{"compound": "Mg2SiO4", "space_group": "P-3m1", "system": "-0.8% biaxial strain in the (0001) plane", "method": "HSE06 hybrid DFT", "electron effective mass m* [m_0]": 0.41}
{"compound": "monoclinic Ba2AgB2O6", "space_group": "C2/m, #12", "method": "MVS", "D(E) averaged from about 0.4 eV below to about 0.4 eV above EF [states/eV per atom]": 0.116}
{"compound": "rhombohedral TiIn2AlO6", "space_group": "R3, #146", "system": "biaxially strained by +2% in the (0001) plane", "method": "WC", "magnetization M [μB per atom]": 0.07}
{"compound": "orthorhombic Sr4TaNbN2O6", "space_group": "Amm2, #38", "method": "rSCAN", "calculated bandgap energy [eV]": 1.28}
{"compound": "Ag2HgSnSTe3", "space_group": "Cm", "system": "-0.8% biaxial strain in the (010) plane", "method": "GW (G0W0 from r2SCAN)", "remark": "doubtful", "calculated smallest valence-to-conduction band gap at the same k-point [eV]": 0.285}
{"compound": "orthorhombic Ag2ScInS4", "space_group": "P2221, #17", "method": "DFT-LDA", "remark": "doubtful: it includes the strain energy of another functional's geometry", "heat of formation [eV atom⁻¹]": -0.80}
{"compound": "WPt2Se3Te3", "space_group": "Cm", "system": "at 4 GPa", "method": "rVV10", "D(E) averaged from about 0.2 eV below to about 0.2 eV above EF [states/eV per atom]": 0.645}
{"compound": "BaCu2Al", "space_group": "R-3m", "method": "SevenNet-l3i5 (machine-learned potential)", "bulk modulus [GPa]": 50}
{"compound": "tetragonal Ta2In3", "space_group": "P4/m, #83", "method": "DFT-LDA", "heat of formation [eV atom⁻¹]": 0.21}
{"compound": "tetragonal NaLi2MoO4", "space_group": "I-4, #82", "method": "PBEsol+DMFT", "calculated bandgap energy [eV]": 0.42}
{"compound": "In5Ga3N8", "space_group": "C222", "method": "DFT (PBEsol)", "photon energy at which the absorption coefficient reaches 10 μm⁻¹ [eV]": 2.812, "reflectance at 589 nm [%]": 29.57, "n(589 nm)": 3.364, "k at 589 nm": 0.246, "n(193 nm)": 1.583, "k at 193 nm": 2.176}
{"compound": "monoclinic W2Mo2Se3Te5", "space_group": "Cm, #8", "system": "pressure: 8 GPa", "method": "rev-vdW-DF2", "cell volume per atom [Å³ per atom]": 20.9}
{"compound": "Ti2SiGe", "space_group": "Pmc21", "method": "DFT (PBEsol)", "D(E) averaged from about 0.2 eV below to about 0.2 eV above EF [states/eV per atom]": 0.287}
{"compound": "Ta7Ir", "space_group": "Im-3m", "method": "MS-B86bl", "cell volume per atom [Å³ per atom]": 17.1}
{"compound": "monoclinic AuAgSn4", "space_group": "C2/m, #12", "method": "DFT-LDA", "remark": "doubtful: it includes the strain energy of another functional's geometry", "energy relative to the Imma phase [meV per atom]": -13.17}
{"compound": "TiSi2-type RuAl2", "method": "PET-OMat-S+D3(BJ) (machine-learned potential)", "cell volume per atom [Å³ per atom]": 13.6}